tetragonal Au2 K1 P2 [I4/mmm, no. 139] was studied in GGA-PBEsol, where its cell volume per atom equals 19.2 A^3/atom.
Within SevenNet-l3i5 (machine-learned potential), tetragonal Al1 Fe2 Mo1 N1 [P4/mmm, no. 123] is found to have a formation enthalpy of -0.25 eV/atom.
Within HSEsol, tetragonal Cu1 K1 Na4 O2 Se1 [P4/mmm, no. 123] is found to have a calculated smallest valence-to-conduction band gap at the same k-point of 2.838 eV.
TaMoAsP [Imm2] was studied in rSCAN, where its cell volume per atom equals 15.9 A^3/atom.
Within r²SCAN, cubic Cu2 Pt1 [Fm-3m, no. 225] (lattice fixed to that of PtAl2) is found to have a density of electronic states g(E) within roughly 0.2 eV on either side of the Fermi level of 0.433 states/eV per atom and an average electron speed at the Fermi level of 3.417 10⁵ m/s.
trigonal Ga1 Ge2 Sc1 Se5 [P3m1, no. 156] was studied in DFT-LDA, where its cell volume per atom equals 22.2 A^3/atom.
Within GGA-PBEsol, YPd2Si2 [I4/mmm] (on the lattice of ZrPd2Si2) is found to have an average nearest-neighbor distance of 2.469 angstrom and a ⟨d⟩ from the Y site to its 16 NNs of 3.098 angstrom.
orthorhombic ordered Hf0.5Ti0.5Si [Pmn2_1, no. 31] was studied in PBEsol+DMFT, where its largest local d moment surviving at long times in the paramagnet equals 0.087 Bohr magnetons, its maximum instantaneous local moment of a d shell equals 1.630 Bohr magnetons and its quasi-particle mass in units of the bare band mass equals 1.082.
triclinic As1 Ga4 In2 N1 P4 [P1, no. 1] (+1% isotropic strain within the (100) plane) was studied in r²SCAN, where its cell volume per atom equals 20.8 A^3/atom.
Within HSE, K2GeBr4 [C2/m] (on the lattice of K2SnBr4) is found to have a calculated smallest valence-to-conduction band gap at the same k-point of 3.290 eV.
Ag3CuAl4 [P4/mmm] was studied in r²SCAN, where its mass density equals 6.565 g/cm3, its average nearest-neighbor distance equals 2.744 angstrom, its unit cell dimension a equals 2.835 angstrom, its lattice parameter c equals 15.59 angstrom and its ⟨d⟩ from the Cu site to its 8 NNs equals 2.592 angstrom.
Within MACE-MPA-0 (machine-learned potential), Hf3CO2 [Immm] is found to have a cell volume per atom of 12.3 A^3/atom.
Within HSE, orthorhombic Si2 Sn1 [Imma, no. 74] (-2.25% isotropic strain within the (001) plane) is found to have a density of electronic states g(E) within roughly 0.2 eV on either side of the Fermi level of 0.080 states/eV per atom.
Within SevenNet-l3i5 (machine-learned potential), orthorhombic Ge1 Hf1 O4 [C222_1, no. 20] is found to have a formation enthalpy of -2.48 eV/atom.
Within r²SCAN+D3(BJ), trigonal S1 Se7 Ti3 W1 [P3m1, no. 156] (remark: without LO-TO splitting) is found to have a highest Γ-point phonon frequency of 374 cm^-1.
Within PET-OMat-S+D3(BJ) (machine-learned potential), TeSe2 [C2] (-3% uniaxial strain along [010]) (remark: doubtful: it relaxed to a cell whose proportions differ from the given one's by over 8%; without LO-TO splitting) is found to have a highest Γ-point phonon frequency of 178 cm^-1.